Ag2VO2(AsO4) in P-1, vanadium vacancy defect / r2SCAN with HSE06 band edges (remark: further charges may be stable) / N_unpaired (q = +1): 0.00 / N_unpaired (q = 0): 1 / N_unpaired (q = -1): 2 / N_unpaired (q = -3): 2 / N_unpaired (q = -4): 1 / N_unpaired (q = -5): 0.00
ordered RbZnAs0.5P0.5 in P-6m2, carbon-on-arsenic substitution / r2SCAN+rVV10 with HSE06 band edges / N_unpaired (q = 0): 1 / N_unpaired (q = -1): 0.00
BaAlNbO5 in C2/c, potassium-on-barium substitution / r2SCAN with HSE06 band edges (remark: further charges may be stable) / N_unpaired (q = 0): 1 / N_unpaired (q = -1): 0.00
rutile germanium oxide, silicon-on-germanium substitution / r2SCAN with HSE06 band edges / N_unpaired (q = +1): 1 / N_unpaired (q = 0): 0.00
Cu2HfTe3 in C2/m, antisite hafnium on the copper sublattice, site 4i at 0.05 0 0.15 / r2SCAN with HSE06 band edges (remark: further charges may be stable) / N_unpaired (q = +2): 1 / N_unpaired (q = +1): 2
Bi6MgO8(SO4)2 in C2, tin-on-bismuth substitution, site 4c at 0.15 0.51 0.65 / r2SCAN with HSE06 band edges / N_unpaired (q = +1): 0.00 / N_unpaired (q = 0): 1 / N_unpaired (q = -1): 0.00
Li3AlF6 in Pna21, Be on Al's site / r2SCAN with HSE06 band edges (remark: further charges may be stable) / N_unpaired (q = 0): 1 / N_unpaired (q = -1): 0.00
Rb2(C6HO4Cl2)2(C6H2O4Cl2)·6H2O in P-1, carbon vacancy defect, site 2i at 0.48 0.1 0.15 / r2SCAN+rVV10 with HSE06 band edges / N_unpaired (q = +1): 1 / N_unpaired (q = 0): 0.00
1T-zirconium(IV) sulfide, tantalum-on-zirconium substitution / r2SCAN+rVV10 with HSE06 band edges (remark: further charges may be stable) / N_unpaired (q = +1): 0.00 / N_unpaired (q = 0): 1
wurtzite-derived Mg2SbN3, antisite antimony on the nitrogen sublattice, site 8b at 0.16 0.17 0.39 / r2SCAN with HSE06 band edges (remark: further charges may be stable) / N_unpaired (q = +4): 0.00 / N_unpaired (q = +3): 1 / N_unpaired (q = +2): 0.00 / N_unpaired (q = +1): 1 / N_unpaired (q = 0): 0.00
Li5TlO4 in P42/nmc, oxygen vacancy defect, site 8g at 0.25 0.64 0.02 / r2SCAN with HSE06 band edges (remark: further charges may be stable) / N_unpaired (q = +2): 0.00 / N_unpaired (q = +1): 1 / N_unpaired (q = 0): 0.00
palladium(II) iodate in Pbca, chlorine-on-oxygen substitution, site 8c at 0.12 0.68 0.61 / r2SCAN+rVV10 with HSE06 band edges / N_unpaired (q = +1): 0.00 / N_unpaired (q = 0): 1 / N_unpaired (q = -1): 0.00